DFT results

With DFT-r2SCAN, we obtain for a Zn atom (with a share of the trapped electrons; neighbours O at 1.92, 1.97 and 2.01 Å; nearest metal In at 2.70 Å; 4.62 Å from the defect) at interstitial H (charge -1; as a hydroxyl; nearest metals In at 2.5 Å, In at 2.7 Å, Ga at 2.9 Å, In at 3.0 Å and Ga at 3.0 Å) in a-InGaZnO4 at a low density of 5.53 g/cm³ (remark: a learned potential made the glass; it may ionize in a larger cell; metals trap two of the electrons, and in HSE06 such forms are almost never as stable as charge +1) an additional s electron count in the atom's sphere compared with its defect-free value of 0.04.
Calculations on the reactant complex of the gas-phase ligand exchange MoO2Br2 + SiH3N(CH3)2 → MoO2(N(CH3)2)Br + SiH3Br (S = 0) with PW6B95-D3(BJ)//ωB97X-D3(BJ) (remark: not checked against measurements) yield an enthalpy minus the summed enthalpies of the isolated reactants, all at 298 K of -54.7 kJ mol⁻¹.
Calculations on the reaction RhH(PF3)4(g) + SiH2Cl2(g) → RhSi(s) + 4 PF3(g) + 1/2 H2(g) + 2 HCl(g) with ωB97M-V with measured sublimation enthalpies and rev-vdW-DF2's formation energy of the solid (remark: this method missed its lab check) yield a ΔH_298K for the reaction of 1.33 eV.
Calculations on I atom loss from gaseous TiClI to form TiCl with ωB97M-V//ωB97X-D3(BJ) (remark: not checked against measurements) yield a ΔE_diss(0 K) of 3.52 eV.
Calculations on the reaction Si-N + H2O → Si-OH + H-N of one molecule with one Si-N bond in amorphous phase of Si2N2O (reactant geometry, molecule beside one Si–N bond (1.88 Å) picked for low saddle-point energy, attacked Si bound to 4 N, leaving N shared by 3 Si, angles of 89° and 156° with this bond) with r²SCAN+rVV10 (remark: a learned potential made the glass) yield a Bader charge on the attacked Si atom of 3.10 e, an AIM charge on the departing nitrogen atom of -2.26 e, a Bader charge on the O atom of the molecule of -1.45 e and an AIM charge on the hydrogen atom being transferred of 0.68 e.
Calculations on the gas-phase dissociative electron attachment e⁻ + BCl2(NEt2) → BCl2⁻ + NEt2 with B2GP-PLYP-D3(BJ)//ωB97X-D3(BJ) (remark: not checked against measurements) yield an E_th (thermochemical, 0 K) of 4.12 eV.
With r²SCAN+rVV10, we obtain for the reaction Si-CH3 + HCl → Si-Cl + CH4 of one molecule with one Si-CH3 bond in porous organosilicate glass (SiCOH) with two methyl groups to three Si (modelled as Si27C18O45H54) (at one 1.84 Å bond picked for a low transition state, with the attacked Si bonded to O at 1.62, O at 1.62, O at 1.63 and C at 1.84 Å, and the leaving C to 3 H and 1 Si at angles of 111°, 111° and 112° to the bond, at the transition state) (remark: the glass is a bond-switching model) a ν_imag (rest of the glass frozen) of 248 cm⁻¹, a distance between the attacked Si and the leaving C of 2.19 Å, a Si–Cl distance (attacked atom to the molecule's Cl) of 2.68 Å, a Cl–H distance (Cl from the molecule, H the transferred atom) of 1.89 Å and a separation between the departing carbon and the hydrogen being transferred of 1.20 Å.
Calculations on the conversion of the adsorbed aluminum complex Al(acac)Cl2 to AlCl2* and acac* on CoAl(110) terminated by a plane of aluminum and cobalt atoms (acac: acetylacetonate) with optB88-vdW//rev-vdW-DF2 (remark: the same calculation in rev-vdW-DF2 missed its lab check) yield a reaction barrier measured from the adsorbed reactant of 0.86 eV and a transition-state energy relative to the gas-phase reactant of -1.14 eV.
With r²SCAN+rVV10, we obtain for a gain peak (mostly the bend of OH bonded to two Al and Hf; the lower in wavenumber of 2 such) in the infrared difference spectrum (after less before, reacting groups only, field normal to the surface, 20 cm-1 line width) of the step O-H* + HfI4 → O-HfI3* + HI on hydroxylated α-Al2O3(0001), with 15.3 bridging OH per nm² (1.4 nm² cell) (remark: not checked against measurements; the product may have lower forms) an IR band strength gained per cell, quoted for a single line with the same peak height of 71 km/mol.
With RPBE//rev-vdW-DF2, we obtain for the bond scission of adsorbed Ru(PF3)4 that gives Ru(PF3)3* and PF3* on the Al-terminated (100) surface of RuAl (remark: this method puts whole depositions too far uphill; an adsorbate has partly split) a reaction energy E_rxn, non-interacting separate adsorbates of -2.15 eV.
With RPBE//rev-vdW-DF2, we obtain for N overlayer of adatoms on Si-terminated NbSi2(10-12) (periodic surface cell of 1.53 square nanometres) (remark: not checked against measurements; the surface itself rearranges; at best metastable in rev-vdW-DF2) an average formation energy per adsorbed species at 12.4 per square nanometre, relative to N2 in the gas phase of -0.34 eV.
Calculations on the reaction AsH* → As* + H* (decomposition of an adsorbed fragment; the group's H moves to a surface Si atom that is two bonds from its site) bridging the two atoms of one dimer (Si and Si) on Si(001)-(2×1), bare except at the reaction site (2.36 nm² simulation cell) with HSE06-D3(BJ)//r²SCAN+rVV10 (remark: r2SCAN+rVV10 missed its lab check on barriers; a spin crossing wasn't calculated; the path was followed in a higher electronic state) yield an E_act of 0.94 eV.
Calculations on aqueous-phase [AlCl(H2O)5]2+ (singlet octahedral complex) with ωB97M-V/SMD//B3LYP-D4 with 12 explicit outer waters yield a sum of IAO charges on the outer-shell water molecules of 0.88 e.
Calculations on pseudomorphic Mg/Mo(100) with r²SCAN+rVV10 yield an ε_∥ relative to fcc (100) at the same atomic volume (+ tensile, − compressive) of -0.8 %.
With HSE06 on r²SCAN geometries, we obtain for an added Sb atom in a-Al2O3 (defect charge -1, E_F at mid-gap, mean over cells (lowest-energy site in each)) (remark: not checked against measurements; a learned potential made the glass) a solution energy relative to a free antimony atom of 1.97 eV.
With DFT-PBEsol, we obtain for the band of the wag of CH2 bonded to C and Si (one mode per cell) at the reacting site after the step O-H* + Si(nPr)Cl3 → O-Si(nPr)Cl2* + HCl on hydroxylated α-cristobalite SiO2(101) (single silanols, 4.9 OH/nm²) (slab model with a cell area of 1.6 nm²) (remark: not checked against measurements; the product may have lower forms; rough, from few k-points) an infrared band strength per cell, summed over the two in-plane axes of 6.9 km/mol.
With r²SCAN+rVV10//rev-vdW-DF2, we obtain for the reaction Mo((CH3)3CN)(N(CH3)2)* → Mo((CH3)3CN)* + N(CH3)2* on Si-terminated Mo5Si3(110) (remark: this method puts whole depositions too far uphill; a ligand is bound by another atom than usual) a reaction energy E_rxn, non-interacting separate adsorbates of -0.03 eV.
With r²SCAN+rVV10 on rescaled rev-vdW-DF2 geometries, we obtain for Si absorbed interstitially just under the Al-terminated (001) surface of CuAl2 (θ phase) (1.4 Si/nm², most stable site at a depth of 2.15–4.3 Å) (remark: the same calculation in rev-vdW-DF2 missed its lab check on pure metals; a whole plane shifted sideways, so it may depend on the slab's size; metastable, as a structure with a displaced host atom lies lower) an absorption energy (Si taken from solid Si, negative if exothermic) of 2.14 eV and an energy relative to the Si adatom of 2.10 eV.
With HSE06 on r²SCAN geometries, we obtain for a Zn atom (neighbours O at 1.90, 1.96 and 2.00 Å; nearest metal Zn at 2.56 Å; 1.77 Å from the defect) with the most spin in its sphere at an O vacancy (charge +1; the missing O was bonded to 1 In, 1 Ga and 2 Zn; nearest metals Zn at 1.8 Å, Zn at 2.1 Å, In at 2.1 Å, Ga at 2.4 Å and Zn at 3.5 Å) in amorphous 1:1:2 indium-gallium-zinc oxide (remark: not checked against measurements; a learned potential made the glass; it may ionize in a larger cell; the isotropic part lacks core polarization; this form is never the stable one in HSE06) an a_iso(⁶⁷Zn) of 218 MHz, a principal ⁶⁷Zn HFCC (smallest in magnitude) of 206 MHz, a principal value of A(⁶⁷Zn) with the second-largest magnitude of 211 MHz and a largest-magnitude ⁶⁷Zn A-tensor principal component of 238 MHz.
With CCSD(T)//ωB97X-D3(BJ), we obtain for the gas-phase dissociative electron attachment e⁻ + GeCl2(OMe) → GeCl(OMe)⁻ + Cl (remark: not checked against measurements) an E_th (thermochemical, 0 K) of 1.00 eV.
With PBEsol ΔSCF on r²SCAN geometries, we obtain for the Ga–Nb complex (Ga_Sn–Nb_Sn) in rutile SnO2 (charge 0, atom: Ga with 6 O at 1.96 to 2.18 Å, part of the defect) (remark: such values missed their lab check, which had only other elements) a Ga 2p core-level binding energy shift relative to substitutional Ga on the Sn site in charge state -1 of 0.73 eV.
Calculations on cyclic C(CCH2)CHCH(O)CHCH adsorbed on the Ru(10-11) surface with rev-vdW-DF2 yield a net charge of the adsorbed species by Bader analysis of -1.25 e, a ΔWF on adsorption, 0.93 nm² per adsorbate of -0.94 eV and a highest harmonic vibrational frequency of the adsorbate of 3070 cm⁻¹.
With harmonic transition-state theory on RPBE//rev-vdW-DF2, we obtain for the reaction C2H6* → C2H5* + H* on Ir(211) a log10 of the reverse rate constant in s⁻¹ at 300 °C, per site at unit coverages of 4.8 and a log10 γ at 300 °C, γ = reaction probability per gas-surface collision of -6.2.
Calculations on atomic O on the Ru/Si-terminated CsCl-type RuSi(110) surface (1.4 O atoms/nm², most stable site) with rev-vdW-DF2 yield an O z-coordinate relative to the top atoms of the clean slab (positive towards vacuum) of 1.10 Å, a distance between O and the closest Si atom of 1.64 Å and a partial charge on O from Bader analysis of -1.32 e.